Simulation summary

GGA-PBE predicts that the (11-20) surface of CaCd2As2 [P-3m1] (6.7 Å film) has an average nearest-neighbor distance of 2.769 Å, a z_max − z_min of the slab's atomic positions of 4.861 Å and a minimum interatomic distance of 2.715 Å.
GGA-PBEsol predicts that NbCuO3(11-20) [R-3c] (10.3-Å-thick slab) has an average nearest-neighbor distance of 1.878 Å, a z_max − z_min of the slab's atomic positions of 10.22 Å and a minimum interatomic distance of 1.787 Å.
DFT-LDA gives AgSe(010) [C2/c] (6.2-Å-thick slab) an average nearest-neighbor distance of 2.603 Å, a z_max − z_min of the slab's atomic positions of 3.577 Å and a minimum interatomic distance of 2.592 Å.
GGA-PBEsol gives Sn3C2Ge(11-20) [P3m1] (5.6-Å-thick slab) an average nearest-neighbor distance of 2.147 Å, a z_max − z_min of the slab's atomic positions of 5.005 Å and a minimum interatomic distance of 1.373 Å.
GGA-PBEsol gives B2NP(11-20) [R3m] (8.7-Å-thick slab) an average nearest-neighbor distance of 1.631 Å, a z_max − z_min of the slab's atomic positions of 8.105 Å and a minimum interatomic distance of 1.482 Å.
GGA-PBE predicts that ilmenite zinc metastannate(0001) (9.5-Å-thick slab) has an average nearest-neighbor distance of 1.998 Å, a z_max − z_min of the slab's atomic positions of 7.423 Å and a minimum interatomic distance of 1.910 Å.
GGA-PBEsol gives MoWGe2(10-10) [P-3m1] (10.9-Å-thick slab) an average nearest-neighbor distance of 2.510 Å, a z_max − z_min of the slab's atomic positions of 9.950 Å and a minimum interatomic distance of 2.465 Å.
GGA-PBE gives PdCs2C2(11-20) [P-3m1] (8.6-Å-thick slab) an average nearest-neighbor distance of 2.167 Å, a z_max − z_min of the slab's atomic positions of 5.887 Å and a minimum interatomic distance of 1.271 Å.
GGA-PBE gives SnNi2Sc2(100) [P4/mbm] (10.7-Å-thick slab) an average nearest-neighbor distance of 2.598 Å, a z_max − z_min of the slab's atomic positions of 9.150 Å and a minimum interatomic distance of 2.483 Å.
GGA-PBEsol gives the (010) surface of BeVMn [Ama2] (11.6 Å film) (remark: doubtful) an average nearest-neighbor distance of 2.259 Å, a z_max − z_min of the slab's atomic positions of 10.33 Å and a minimum interatomic distance of 2.147 Å.
GGA-PBE gives HfTiCN(11-20) [R3m] (4.7-Å-thick slab) an average nearest-neighbor distance of 2.104 Å, a z_max − z_min of the slab's atomic positions of 3.242 Å and a minimum interatomic distance of 2.068 Å.
GGA-PBEsol gives trigonal barium disilicide(11-20) (4.0-Å-thick slab) an average nearest-neighbor distance of 2.693 Å, a z_max − z_min of the slab's atomic positions of 2.323 Å and a minimum interatomic distance of 2.282 Å.
GGA-PBE gives the (11-20) surface of InAlZnO4 [R3m] (8.2 Å film) an average nearest-neighbor distance of 1.924 Å, a z_max − z_min of the slab's atomic positions of 6.854 Å and a minimum interatomic distance of 1.783 Å.
GGA-PBEsol predicts that the (110) surface of HfZrN2 [P4/mmm] (9.0 Å film) has an average nearest-neighbor distance of 2.187 Å, a z_max − z_min of the slab's atomic positions of 6.931 Å and a minimum interatomic distance of 2.102 Å.
r²SCAN predicts that wurtzite indium antimonide(11-20) (9.2-Å-thick slab) has an average nearest-neighbor distance of 2.815 Å, a z_max − z_min of the slab's atomic positions of 7.472 Å and a minimum interatomic distance of 2.800 Å.
GGA-PBEsol predicts that the (10-10) surface of Pt2Al3 [P-3m1] (3.6 Å film) has an average nearest-neighbor distance of 2.460 Å, a z_max − z_min of the slab's atomic positions of 2.310 Å and a minimum interatomic distance of 2.440 Å.
GGA-PBEsol gives a (110) slab of boron nitride (about 8 Å thick, with indium in place of the outermost boron) an average nearest-neighbor distance of 1.657 Å, a geometric thickness (center to center of the outermost atoms) of 7.964 Å and a distance from a substituted site to the nearest host atom in the film of 2.210 Å.
r²SCAN predicts that D0a AlCu3(100) (8.3-Å-thick slab) has an average nearest-neighbor distance of 2.538 Å, a z_max − z_min of the slab's atomic positions of 6.427 Å and a minimum interatomic distance of 2.529 Å.
GGA-PBEsol gives CoRuV2Ge2(100) [Pmn21] (5.7-Å-thick slab) an average nearest-neighbor distance of 2.364 Å, a z_max − z_min of the slab's atomic positions of 4.951 Å and a minimum interatomic distance of 2.280 Å.
DFT-LDA predicts that MnCdTe2(11-20) [P-3m1] (6.1-Å-thick slab) has an average nearest-neighbor distance of 2.675 Å, a z_max − z_min of the slab's atomic positions of 4.485 Å and a minimum interatomic distance of 2.618 Å.
GGA-PBEsol predicts that the (11-20) surface of ferroelectric LiTaO3 [R3c] (5.1 Å film) has an average nearest-neighbor distance of 1.866 Å, a z_max − z_min of the slab's atomic positions of 4.779 Å and a minimum interatomic distance of 1.810 Å.
r²SCAN predicts that zinc blende tantalum carbide(110) (8.5-Å-thick slab) has an average nearest-neighbor distance of 2.034 Å, a z_max − z_min of the slab's atomic positions of 6.893 Å and a minimum interatomic distance of 2.005 Å.
GGA-PBE gives the (11-20) surface of wurtzite ZnTe [P63mc] (8.7 Å film) an average nearest-neighbor distance of 2.614 Å, a z_max − z_min of the slab's atomic positions of 6.897 Å and a minimum interatomic distance of 2.592 Å.
DFT-LDA gives Al5Co2(001) [C2/m] (5.9-Å-thick slab) an average nearest-neighbor distance of 2.396 Å, a z_max − z_min of the slab's atomic positions of 5.324 Å and a minimum interatomic distance of 2.386 Å.